First-principles data

| Compound | Symmetry | System | Theory | Remark | Surface energy per unit area [J/m^2] |
|---|---|---|---|---|---|
| Hf3C2N | P-3m1 | (10-10) surface, 8.4 Å film | vdW-DF-cx | doubtful: it includes the strain energy of another functional's geometry | 4.40 |
| Rb5Cl4I | C2/m | (100) surface, 20.5 Å film | HSE12s | doubtful: it includes the strain energy of another functional's geometry | 0.23 |
| (11-20) KBiTe2 surface | R-3m | 6.8 Å slab | TM | doubtful: it includes the strain energy of another functional's geometry | 0.48 |
| (1 0 1) SrNi2Ge2 surface | I4/mmm | 11.5 Å slab | HSE06 | doubtful: it includes the strain energy of another functional's geometry | 1.02 |